Computed values

crystal	symmetry	system	theory	remark	result
GaN (P63mc) with Zn on 2.08% of the Ga sites (9.2×10²⁰ cm⁻³)	-	periodic array of neutral dopants, at the undoped r2SCAN lattice, no spin-orbit coupling	r2SCAN meta-GGA	the same calculation in HSE06 missed its lab check	calculated change in the band gap on doping (between the host-like band edges) -0.055 eV
Al(C2H5)(acac) adsorbed on Al/Rh-terminated RhAl(110)	-	acac: acetylacetonate	optB88-vdW//rev-vdW-DF2	the same calculation in rev-vdW-DF2 missed its lab check	formation energy (against Al(s), CH4(g), H2O(g) and H2(g)) 2.60 eV
F on O's site in a stack of monoclinic HfO2(010) between W(110) electrodes	-	interface 1, m-HfO2 side, 9.7 Å from the electrode's surface plane, site bonded to 3 Hf, 9.4×10¹³ /cm²	HSE06 hybrid DFT	one site in one model; not checked against measurements	formation energy at the electrode's Fermi level (against F2 molecules and O2 molecules) 0.29 eV
loss of one Cl atom from adsorbed MoOCl4 to the Mo(321) surface, leaving MoOCl3* and Cl*, at an oxygen precoverage of 10.8 atoms per nm²	-	surface cell area 1.11 nm²	optB88-vdW//rev-vdW-DF2	the same calculation in rev-vdW-DF2 missed its lab check on clean surfaces' barriers; the barrier may be too high, as the path starts above the reactants' lowest state; the layer rearranges into a higher form than its reference, and a lower one may exist	energy of the transition state relative to the gas-phase reactant -2.46 eV; energy of the transition state less that on the clean surface, both relative to the gas 4.25 eV
cubic Ag	Fm-3m, no. 225	In substituting for Ag at the unstable stacking fault for 1/6[11-2] slip on (111)	PBEsol on r2SCAN geometries	not checked against measurements	segregation energy (on the site nearest the fault plane, negative if bound) -0.043 eV
α-Rh2As	-	r2SCAN-optimized geometry	HSE06 + Boltzmann transport with a constant relaxation time	the same calculation in r2SCAN missed its lab check on Hall coefficients for a constant mean free path	ordinary weak-field Hall coefficient at 295 K (negative if electron-like) 2.25 ×10⁻¹⁰ m³/C
Zn2SnO4	P4122	Au on Zn's site, on the 4c site with 4 O neighbours at a mean 1.99 Å	r2SCAN meta-GGA	-	distance from the Au atom to its nearest neighbour, O (charge +2) 2.06 Å; displacement of the Au atom from the lattice site (charge +2) 0.05 Å; distance from the Au atom to its nearest neighbour, O (charge +1) 2.06 Å; displacement of the Au atom from the lattice site (charge +1) 0.05 Å; distance from the Au atom to its nearest neighbour, O (charge 0) 2.00 Å; displacement of the Au atom from the lattice site (charge 0) 0.53 Å
the gas-phase abstraction Pt(CH3)2(cod) + H → Pt(CH2)(CH3)(cod) + H2	-	cod: 1,5-cyclooctadiene	PW6B95-D3(BJ)//ωB97X-D3(BJ)	the same calculation in ωB97M-V missed its lab check on transition metals' reaction enthalpies	reaction enthalpy at 298 K -30.3 kJ/mol
tetragonal (P42/nmc) phase of ZrO2 with cation-site Nb on 12.5% of cation sites and anion-site N on 6.25% of anion sites	-	zero pressure, one Zr28Nb4O60N4 SQS	DFT (PBEsol)	not checked against measurements	calculated band gap (counting any defect levels) 3.00 eV
V_O + H near the interface of a-HfO2 on a-InGaZn4O7	-	z = 0.1 Å into amorphous InGaZn4O7, with z = 0 at interface 2	HSE06 hybrid DFT	one site in one model; a lower structure may be missing; the passivant doesn't stay bonded at the defect; includes a wider rearrangement of the stack; its depth differs with its charge; not checked against measurements	binding energy (positive if bound) relative to a free H atom (Fermi level at the VBM of amorphous InGaZn4O7) 5.59 eV; binding energy (positive if bound) relative to a free H atom (Fermi level at mid-gap of amorphous InGaZn4O7) 4.36 eV; binding energy (positive if bound) relative to a free H atom (Fermi level at the CBM of amorphous InGaZn4O7) 3.12 eV
subsurface H migration toward the (110) surface of Nb	-	1.6 H/nm², subsurface (≤ 2.15 Å deep) → surface, most stable site of each	BEEF-vdW on rescaled rev-vdW-DF2 geometries	-	overall barrier (without zero-point energy) 0.21 eV
gas-phase reaction TaOF3 → TaOF2 + F	-	-	r2SCAN-D4//PBE0-D3(BJ)	-	bond dissociation enthalpy at 298 K 632.0 kJ/mol
h-BN	P63/mmc, no. 194	nitrogen–boron divacancy (VN–VB), at the measured lattice, charge -1, spin 1/2, about C2v symmetry, nucleus: N with 3 B at 1.44 to 1.50 Å, 2.48 Å from the atom with the most spin, mean of 2 alike	HSE06 hybrid DFT	-	net p spin on the atom (in its PAW sphere) 0.015 electrons
amorphous 4:2:3 indium-gallium-zinc oxide	-	Zn atom (bonded to 4 O at 1.96 to 1.99 Å), quenched, defect-free, sample ID 2	r2SCAN meta-GGA	such values missed their lab check; a learned potential made the glass; the sign means little, as η is near 1	quadrupole coupling C_Q of ⁶⁷Zn 6.6 MHz; field-gradient asymmetry η 0.95
CoCp2 adsorbed on β-Si3N4(0001) with 6.0 OH and 6.0 NH per nm²	-	undissociated, 0.67 molecules/nm²	HSE06-D3//r2SCAN+rVV10	not checked against measurements; the surface is metastable, as it has a lower form	adsorption energy (negative if bound) -0.59 eV
gaseous GaMeI	-	name: iodo(methyl)gallium	ωB97M-V without VV10//ωB97X-D3(BJ)	-	dipole moment 2.50 D
isolated system of one neutral chlorine atom and one neutral manganese atom	-	lowest state found, impact parameter b = 0, vs. Ecm	scalar-relativistic LDA	not checked against measurements	distance of closest approach (at 1000 eV) 0.4713 Å; distance of closest approach (at 3000 eV) 0.3144 Å
the gas-phase abstraction Ir(EtCp)(chd) + CH3 → Ir(cyclo[C(CHCH3)CHCHCHCH])(chd) + CH4	-	chd: 1,3-cyclohexadiene	PW6B95-D3(BJ)//ωB97X-D3(BJ)	the same calculation in ωB97M-V missed its lab check on transition metals' reaction enthalpies	reaction enthalpy at 298 K -71.9 kJ/mol
gas-phase reaction Y(OEt)3 → Y(OEt)2 + OEt	-	-	a collision-limit estimate on PBE0-D3(BJ)	not checked against measurements	log10 of an upper bound on the high-pressure rate constant in s⁻¹ (200 °C) -29.2; log10 of an upper bound on the high-pressure rate constant in s⁻¹ (300 °C) -20.8; log10 of an upper bound on the high-pressure rate constant in s⁻¹ (400 °C) -14.9
the reaction SiHCl* → SiCl* + H* on Ir(111)	-	-	RPBE//rev-vdW-DF2	not checked against measurements	reaction energy (each species adsorbed separately) -0.88 eV
gaseous AlMe(dmae)	-	name: (2-dimethylaminoethoxo)(methyl)aluminium	binary-encounter-Bethe (BEB) theory on Hartree-Fock orbitals with an ωB97M-V threshold	not checked against measurements	total electron-impact ionization cross section at 8 eV 0.788 Å²; total electron-impact ionization cross section at 10 eV 1.38 Å²; total electron-impact ionization cross section at 12 eV 2.03 Å²; total electron-impact ionization cross section at 15 eV 3.58 Å²; total electron-impact ionization cross section at 20 eV 7.43 Å²; total electron-impact ionization cross section at 30 eV 13.5 Å²
amorphous indium-gallium oxide (1:5 In:Ga)	-	In atom (bonded to 5 O at 2.09 to 2.15 Å), quenched, defect-free, sample ID 1	r2SCAN meta-GGA	such values missed their lab check, which had only other elements; a learned potential made the glass	quadrupole coupling C_Q of ¹¹⁵In 125 MHz; field-gradient asymmetry η 0.52
C adatom on Al/Sc-terminated Al3Sc(111) at an initial N coverage of 14.6 nm⁻²	-	surface cell area 1.16 nm²	optB88-vdW//rev-vdW-DF2	the same calculation in rev-vdW-DF2 missed its lab check on clean surfaces; the surface itself rearranges; the layer rearranges into a higher form than its reference, and a lower one may exist; the layer has a lower arrangement that the search missed; may include a further rebuilding of the surface	formation energy (against CH4(g) and H2(g)) 0.48 eV
AlN(10-10) surface terminated by one NH2 per top-layer Al and one H per top-layer N	-	reaction N-H* + N-AlMe2* → (N)2AlMe* + CH4 (later ligand exchange; following N-H* + AlMe3 → N-AlMe2* + CH4; the grafted Al is bonded to one N and one NH2 of the surface), 0.93 nm² surface cell	transition-state theory on rev-vdW-DF2//r2SCAN+rVV10	r2SCAN+rVV10 missed its lab check on barriers; a higher saddle may lie on the way; a lower path may exist	log10 of the rate constant of crossing the barrier in s⁻¹ (100 °C) -5.6; log10 of the rate constant of crossing the barrier in s⁻¹ (200 °C) -1.7; log10 of the rate constant of crossing the barrier in s⁻¹ (300 °C) 0.9; log10 of the rate constant of crossing the barrier in s⁻¹ (400 °C) 2.7
cubic Cu	Fm-3m, no. 225	Ti_Cu-C_i pair, 108-site cell, d_pair = 1.93 Å, 4 host neighbors in common, CN(C–Cu) = 5	r2SCAN meta-GGA	-	change in the relaxation volume on pairing 0.1 Å³; largest displacement of a host atom 0.15 Å; Bader charge of Ti 1.44 e; shortest Ti-Cu distance 2.53 Å; displacement of Ti off the lattice site 0.13 Å; Bader charge of C -1.13 e
bare W(110) surface relative to amorphous SiO2 with 4.1 OH nm⁻²	-	initial uptake of methoxo(methyl)bis(methylcyclopentadienyl)hafnium after the inhibitor trimethoxy(propyl)silane (100 Pa; a layer with a one-molecule gap in each cell wherever it stays), precursor partial pressure 10 Pa	transition-state theory on r2SCAN+rVV10 (no better than guessing on published processes)	this method missed its lab check on sticking probabilities; first steps on ideal surfaces, not a film's selectivity; one patch of a glass that a learned potential made; the reference surface relaxed to a lower form; the slab has a lower form; this approach missed its lab check on selectivity	log10 of the uptake rate on W(110) over that on SiO2 (150 °C) 0.1
3C-SiC	-	carbon-site titanium (TiC), charge state +2, Ti relaxed off-center, resembling an interstitial–vacancy pair, free-carrier scattering neglected	r2SCAN + T-matrix and Boltzmann transport	this method missed its lab check on dopants that give free carriers; the defect's scattering is probably a little low; may not be converged in the phonon mesh; rough, as it's largely extrapolated to long waves	lattice thermal conductivity at 300 K (1e21 defects/cm³) 77.6 W/(m K)
surface decomposition of SiHCl2* to SiHCl* + Cl* on the Si termination of Mo5Si3(110)	-	-	rev-vdW-DF2	this method missed its lab check	activation barrier from the adsorbed reactant 0.85 eV
Mg_Ti in γ-TiAl(110) (Al termination, site depth 4.2 Å)	-	(hkl) based on the 4-atom cell	RPBE on rescaled rev-vdW-DF2 geometries	the same calculation in rev-vdW-DF2 missed its lab check on pure metals	substitution energy (Mg taken from solid Mg, Ti returned to solid Ti) 0.81 eV
t-phase (P42/nmc) ZrO2 with Ce dopants on 12.5% of cation sites filling adjacent cation planes in turn, planes normal to c in the polar phase	-	no applied stress or strain, modeled with a Zr28Ce4O64 cell	DFT-LDA	-	shortest edge of the pseudocubic cell 5.075 Å; middle edge of the pseudocubic cell 5.082 Å; longest edge of the pseudocubic cell 5.138 Å
rhombohedral YOF	R-3m	Zr on Y's site	HSE06 hybrid DFT	-	distance from the Zr atom to its nearest neighbour, O (charge +1) 2.06 Å; displacement of the Zr atom from the lattice site (charge +1) 0.12 Å; distance from the Zr atom to its nearest neighbour, O (charge 0) 2.13 Å; displacement of the Zr atom from the lattice site (charge 0) 0.16 Å; distance from the Zr atom to its nearest neighbour, O (charge -1) 2.08 Å; displacement of the Zr atom from the lattice site (charge -1) 0.32 Å
F/a-Al2O3 at 7.2 F atoms nm⁻²	-	reacted GaMe3 (split into C2H6Ga (on F) and CH3 (on Al)), coverage = 0.90/nm2	r2SCAN on r2SCAN+rVV10 geometries	one small patch, and a learned potential made the glass; the surface is metastable, as it has a lower form; other products may be lower	shift of the vacuum level by the adsorbate (relative to the adsorbate-free surface) -1.34 eV